According to MS2, alpha-Ge(001) surface (8.5-Å-thick slab passivated with hydrogen) (remark: doubtful: it includes the strain energy of another functional's geometry) has a surface energy relative to the bulk and H2 molecules of 0.578 J/m².
At the r2SCAN meta-GGA level, beta-SiC(110) surface (9.3-Å-thick slab passivated with hydrogen) (remark: doubtful: it includes the strain energy of another functional's geometry) shows a surface energy relative to the bulk and H2 molecules of -0.046 J/m².